First-principles data

PET-OMat-S (machine-learned potential) gives IrO4W (space group P-421m, tetragonal) a V/N of 11.6 Å³ per atom. r2SCAN meta-GGA gives Hf3TiAl2C2 (space group P-3m1) (+0.75% biaxial strain in the (0001) plane) a V/N of 16.1 Å³ per atom. DFT-LDA predicts that CHf3N3V (space group Amm2, orthorhombic) (+3% shear strain between [010] and [001]) has an electronic DOS in a window of about ±0.2 eV centered on the Fermi energy of 0.430 states/eV per atom, an electron spin polarization in an energy window around E_F of 2.99 % and a largest local spin magnetic moment μ_spin of 0.171 μ_B. DFT (PBE) predicts that K2NiF4-type distrontium ruthenate (+1.6% biaxial strain in the (001) plane) has a strain component in the direction normal to (001) of -1.192 %.